Simulation summary

We ran DFT-r2SCAN on GeSbSe glass (atomic ratio Ge:Sb:Se = 22:29:49) (remark: a learned potential made the glass) and found that its static relative permittivity ε$_{r}$ is 22.7.